DFT results

According to DFT (PBE), Ba4MgZr5O15 (Cmmm, orthorhombic) (remark: doubtful) has a hole effective mass (harmonic mean over directions) of 2.060 m_0.
According to PBE+D3(BJ), In6Ga2Se5S3 (P3m1) (-1.5% uniaxial strain along [1-100]) has a hole effective mass (harmonic mean over directions) of 0.205 m_0, a strain energy per atom of 1.233 meV per atom and a uniaxial tensile stress (negative in compression) of -0.946 GPa.
According to DFT (PBEsol), GaFe3O6 (R3, rhombohedral) (remark: doubtful) has a hole effective mass (harmonic mean over directions) of 1.772 m_0.
At the DFT (PBE) level, MgCd2ZnO4 (Amm2, orthorhombic) shows a hole effective mass (harmonic mean over directions) of 0.307 m_0.
At the DFT (r2SCAN) level, SrCaTi2O6 (I-42m, tetragonal) (-1.2% biaxial strain parallel to (001)) (remark: doubtful) shows a hole effective mass (harmonic mean over directions) of 1.308 m_0.
At the DFT (PBEsol) level, Ba3ZrSn2O9 (P-3m1, trigonal) shows a hole effective mass (harmonic mean over directions) of 1.090 m_0.
At the DFT (PBEsol) level, HfGeO4 (P-42_1m, tetragonal) shows a hole effective mass (harmonic mean over directions) of 1.873 m_0, a G_H of 115.7 GPa, a Young's modulus (Voigt–Reuss–Hill average) of 296.0 GPa, a second-order elastic constant C11 of 288.8 GPa, a second-order elastic constant C12 of 181.4 GPa and a second-order elastic constant C13 of 155.8 GPa.
According to DFT (r2SCAN), a 2D form of ordered W0.25Mo0.75S2 (+1.5% uniaxial strain along the shortest lattice vector) has a hole effective mass (harmonic mean over directions) of 2.230 m_0, a strain energy per atom of 2.542 meV per atom and a uniaxial stress (tension positive) of 1.918 N/m.